When a regular C-C bond with an additional Cl near the polar 4H-SiC/SiO₂ interface (model 4) (1.1 Å into the 4H-SiC from interface 1, the Si face, (0001), of 4H-SiC against SiO2) is calculated with HSE06 (remark: one site in one model; the passivant doesn't stay bonded at the defect; the defect moves or rebonds away from this site), the net magnetic moment (spin only) in charge state 0 is 1 μ_B, the shortest bond length of the Cl atom, to C, charge state 0 is 1.719 Å, the IAO-based partial atomic charge on Cl at total charge 0 is 0.06 e and the Hirshfeld spin moment of the C atom carrying the most spin, charge state 0 is 0.45 μ_B.
We ran r2SCAN + T-matrix and Boltzmann transport on a Cr-for-Ga substitution (Cr_Ga) in β-Ga₂O₃ in C2/m (octahedral Ga site, charge +1, 2 unpaired electrons, no free-carrier scattering, 1e20 defects/cm³) (remark: this method missed its lab check on dopants that give free carriers; the defect's scattering is probably a little low; leaves out scattering by the defect's spin or reorientation; the change in the bonds probably reaches beyond the atoms calculated; the longest shear waves are probably too slow) and found that its average inverse phonon lifetime due to defects at 1 THz is 0.38 ns⁻¹.
We ran ωB97M-V//r2SCAN+rVV10 on the etch reaction LiF(s) + THF(g) → LiF(THF)(g) of bulk LiF in Fm-3m (remark: only r2SCAN+rVV10 has a lab check's verdict) and found that its overall reaction energy, normalised to the number of atoms removed is 2.04 eV.
We ran DD-PBE0 on HSE06 geometries on a Ta-for-Al substitution (Ta_Al) in AlN (charge +1, spin 1/2, about Cs symmetry, nucleus: Ta with 5 N at 1.96 to 2.78 Å, part of the defect and with the most spin) (remark: transition-metal guests' couplings missed their lab check; much of the isotropic part may be the PAW potential's error; the PAW potential made test molecules' isotropic parts too large; the orbital term is left out, and may be large; the isotropic part lacks core polarization) and found that its isotropic hyperfine coupling constant of ¹⁸¹Ta is -413 MHz.